Calculated properties

triclinic Ni2Mn3TiP6O24 [P1] / r2SCAN+U shifted to the HSE06 gap / theoretical offset of the absorption onset above the band gap 0.22 eV / lowest photon energy with direct absorption coefficient α_dir ≥ 10 μm⁻¹ 2.44 eV / direct-transition absorption coefficient α(589 nm) 0.00 per μm / ideal solar cell efficiency for a 0.5 μm thick absorber with direct absorption only 13.5 %
KCrSn2Br8 [P-1] / r2SCAN+U+rVV10 shifted to the HSE06 gap / theoretical offset of the absorption onset above the band gap 0.23 eV / lowest photon energy with direct absorption coefficient α_dir ≥ 10 μm⁻¹ 3.33 eV / direct-transition absorption coefficient α(589 nm) 0.00 per μm / ideal solar cell efficiency for a 0.5 μm thick absorber with direct absorption only 10.3 %
monoclinic AgV2O10P2 [P21/c] / r2SCAN+U shifted to the HSE06 gap / theoretical offset of the absorption onset above the band gap 0.04 eV / lowest photon energy with direct absorption coefficient α_dir ≥ 10 μm⁻¹ 3.17 eV / direct-transition absorption coefficient α(589 nm) 1.2 per μm / ideal solar cell efficiency for a 0.5 μm thick absorber with direct absorption only 10.6 %
monoclinic Sn5Se4 [P21/c] / r2SCAN+rVV10 shifted to the HSE06 gap / theoretical offset of the absorption onset above the band gap 0.45 eV / lowest photon energy with direct absorption coefficient α_dir ≥ 10 μm⁻¹ 0.97 eV / direct-transition absorption coefficient α(589 nm) 38 per μm / ideal solar cell efficiency for a 0.5 μm thick absorber with direct absorption only 5.7 %
orthorhombic LaSe2 [Pma2] / r2SCAN+rVV10 shifted to the HSE06 gap / theoretical offset of the absorption onset above the band gap 1.02 eV / lowest photon energy with direct absorption coefficient α_dir ≥ 10 μm⁻¹ 1.59 eV / direct-transition absorption coefficient α(589 nm) 36 per μm / ideal solar cell efficiency for a 0.5 μm thick absorber with direct absorption only 6.3 %
orthorhombic Pu2MgCuO8 [Cmmm] / r2SCAN shifted to the HSE06 gap / theoretical offset of the absorption onset above the band gap 0.10 eV / lowest photon energy with direct absorption coefficient α_dir ≥ 10 μm⁻¹ 2.52 eV / direct-transition absorption coefficient α(589 nm) 0.00 per μm / ideal solar cell efficiency for a 0.5 μm thick absorber with direct absorption only 16.4 %
Ag5SbS4 [Immm] / r2SCAN shifted to the HSE06 gap / theoretical offset of the absorption onset above the band gap 0.93 eV / lowest photon energy with direct absorption coefficient α_dir ≥ 10 μm⁻¹ 1.53 eV / direct-transition absorption coefficient α(589 nm) 30 per μm / ideal solar cell efficiency for a 0.5 μm thick absorber with direct absorption only 5.6 %
monoclinic PuCe2Ca3N6 [C2/m] / r2SCAN shifted to the HSE06 gap / theoretical offset of the absorption onset above the band gap 0.14 eV / lowest photon energy with direct absorption coefficient α_dir ≥ 10 μm⁻¹ 2.03 eV / direct-transition absorption coefficient α(589 nm) 12 per μm / ideal solar cell efficiency for a 0.5 μm thick absorber with direct absorption only 23.7 %